When ZrN [P6<sub>3</sub>/mmc] (+3% (0001) biaxial strain) is calculated with DFT-LDA, the DOS near E<sub>F</sub> (about ±0.2 eV) is 0.238 states/eV per atom, the energy difference ΔE with respect to the unstrained lattice is 39.18 meV per atom and the direction-averaged in-plane stress σ<sub>ip</sub> (positive for tension) is 17.45 GPa.